1. SiPCl (P-3m1): r2SCAN+rVV10 theoretical density 2.35 g/cm³, signed distance to the hull of all other phases (positive above) 12 meV atom⁻¹, atomization energy per atom 3.94 eV/atom
2. CuSe (copper(II) selenide) (P4/nmm): r2SCAN meta-GGA net magnetic moment μ 0.00 Bohr magnetons per atom
3. Cd1 Mo1 Pd1 Ti2 (I4mm): r2SCAN meta-GGA volume 16.5 Å³/atom
4. HgInSbTe (Pmm2): DFT (PBEsol) average linear CTE at 300 K from full quasi-harmonic PBEsol calculations 6.8 ppm/K, fraction of the positive thermal expansion canceled by negative-Grüneisen modes at 300 K (PBEsol) 38 %
5. Ba1 Cd1 Pb3 (I4mm): r2SCAN, for the best-conducting or the mean polarisation lowest plasmon resonance energy (max-conductivity or avg. polarization) 10.01 eV
6. Sc2TiPt3 (Immm): r2SCAN, for the best-conducting or the mean polarisation (remark: above a zero of ε1 at 2.92 eV that is too damped to count) lowest plasmon resonance energy (max-conductivity or avg. polarization) 12.24 eV
7. F4 Li11 O9 Ta3 (Cm): r2SCAN+rVV10 with independent particles and HSE06's gap, at 589 nm double refraction at 589 nm (if that is longer than the direct-gap wavelength) 0.379
8. Br6 Cs2 Hg1 Pb1 (Fm-3m): r2SCAN+rVV10 volume 37.2 Å³/atom